DFT results

compound & space group & case & measured & method & result \\
\hline
AgCa & Cmcm, no. 63 & (001) slab, slab thickness = 9.4 Å & - & r²SCAN+rVV10 & vacuum work function 3.22 eV \\
BiO$_3$Ru & R3c, no. 161 & Sn-for-Bi substitution, 1/6 substitution & - & DFT (r2SCAN) & cell length a 5.739 Å; c-axis lattice parameter 12.51 Å; average of the 6 shortest interatomic distances from the doping site 2.247 Å; per-atom volume change ΔV/V$_0$ -1.912 % \\
rutile O$_2$Ti & - & (110) slab, slab thickness = 6.4 Å & O2Ti (rutile, P42/mnm): mean surface energy = 2.2 J/m² (anhydrous surface) & r²SCAN+rVV10 & γ$_{surf}$ 0.72 J m-2 \\
BGa$_3$P$_4$ & P$\bar{4}$3m, no. 215 & - & - & DFT (PBE) & hole effective mass m$_h$* harmonically averaged over directions 0.301 m_e; G$_{VRH}$ 62.65 GPa; VRH Young's modulus 152.9 GPa; maximum phonon frequency at Γ (simulation cell) 563.8 cm⁻¹; E$_{mix}$ (ref. GaP and BP, both F$\bar{4}$3m) 140.1 meV atom⁻¹; ν$_H$ 0.221 \\